DFT results

crystal & space group & system & functional & remark & result \\
\hline
Zr2CoNiPd2Ge3 & No. 38 & - & HSE12s & - & N(E) within ~0.4 eV of EF 0.441 states/eV per atom \\
MgIn2Bi & No. 123 & - & GAM & doubtful & N(E) within ~0.4 eV of EF 0.516 states/eV per atom \\
NbCrPt6 & No. 123 & Vac_Nb^{×}, 32-atom supercell & DFT-PBEsol & - & N(E) within ~0.4 eV of EF 0.940 states/eV per atom; spin polarisation of the electronic states near the Fermi level 47.85 %; largest on-site spin moment 3.041 μB \\
TiNb5Ta2C6 & No. 38 & - & HSEsol & - & N(E) within ~0.4 eV of EF 0.343 states/eV per atom; mixing energy relative to Ti3TaC3 and Nb3TaC3 in the Cmcm structure -5.823 meV/atom \\
V5S8 (pentavanadium octasulfide) & No. 12 & Mg_V (site 1 of 3), site fraction 1/10 & DFT-PBEsol & - & N(E) within ~0.4 eV of EF 0.658 states/eV per atom; spin polarisation of the electronic states near the Fermi level 8.43 %; net μ_spin per cell 0.215 μB; largest on-site spin moment 1.395 μB \\
Sc3Cu4Si4 & C2/m & neutral Si vacancy (3-fold site), 33-atom cell & r2SCAN+rVV10 & - & N(E) within ~0.4 eV of EF 0.334 states/eV per atom \\
Pt5Ag6 & No. 8 & Al_Pt (next to 8 Ag and 4 Pt), site fraction 1/15 & DFT-r2SCAN & - & N(E) within ~0.4 eV of EF 0.460 states/eV per atom \\
RbKAuBr4 & Pmmm & - & DFT-PBEsol & - & N(E) within ~0.4 eV of EF 0.291 states/eV per atom; arithmetic mean of the Voigt and Reuss shear moduli 6.55 GPa; Young's modulus (Voigt–Reuss–Hill average) 16.63 GPa; maximum zone-centre vibrational frequency of the computational cell 188.2 cm^-1; mixing energy relative to K2AuBr4 and Rb2AuBr4 in the P4/mmm structure 0.633 meV/atom; ν (Hill average) 0.269 \\